{"formula": "WMoSe2Te2", "sg": "P3m1", "case": "+2% biaxial strain in the (0001) plane, other dimensions held", "xc": "optB88-vdW", "calculated band gap E_g [eV]": 0.34}
{"formula": "CsGaTe2", "sg": "C2/c", "case": "-3% biaxial strain in the (010) plane, other dimensions held", "xc": "PBE+D3(BJ)", "calculated band gap E_g [eV]": 1.47}
{"formula": "Sn2S3Se", "sg": "Pmc2_1", "case": "+2.4% uniaxial strain along [010]", "xc": "r2SCAN+D3(BJ)", "calculated band gap E_g [eV]": 0.83}
{"formula": "NiIn2S4", "sg": "Fd-3m", "xc": "AM05", "calculated band gap E_g [eV]": 0.00}
{"formula": "CdSnO2", "sg": "P4/nmm", "case": "at 1.5 GPa", "xc": "rVV10", "calculated band gap E_g [eV]": 1.08}
{"formula": "In2AlAs3", "sg": "P3m1", "xc": "GW (G0W0@PBE)", "calculated band gap E_g [eV]": 0.66}
{"formula": "InGaAl2Se6", "sg": "Pm", "case": "+4.5% shear strain between [001] and [010]", "xc": "PBE0@PBE", "calculated band gap E_g [eV]": 2.46}
{"formula": "YIn2Cu3O6", "sg": "C2/m", "case": "+2.4% uniaxial strain along [001]", "xc": "HSE", "calculated band gap E_g [eV]": 2.33}
{"formula": "Ge3Si3N8", "sg": "Imm2", "case": "+2% biaxial strain in the (001) plane, other dimensions held", "xc": "GGA-PBE", "calculated band gap E_g [eV]": 1.97}
{"formula": "Pt2AgIn", "sg": "P4/mmm", "xc": "GGA-PBEsol", "calculated band gap E_g [eV]": 0.00}
{"formula": "Ti2GaSeS2", "sg": "C2", "case": "+2.4% uniaxial strain along [010], other dimensions held", "xc": "GGA-PBEsol", "calculated band gap E_g [eV]": 0.00}
{"formula": "SiPCl", "sg": "P1", "case": "+1.6% uniaxial strain along [001]", "xc": "HSE06@PBE", "calculated band gap E_g [eV]": 1.32}
{"formula": "AgLiBeS2", "sg": "I-4m2", "xc": "HSE06@PBE", "calculated band gap E_g [eV]": 2.71}
{"formula": "SrPbCrNbO6", "sg": "F-43m", "xc": "GGA-PBE", "calculated band gap E_g [eV]": 0.77}
{"formula": "Mo3S4Se2", "case": "freestanding sheet, -1% biaxial strain in its plane", "xc": "GFN1-xTB (tight binding)", "calculated band gap E_g [eV]": 1.42}
{"formula": "Ba2YbSbO6", "sg": "Fm-3m", "xc": "PBE0", "remark": "4f levels left out", "calculated band gap E_g [eV]": 5.67}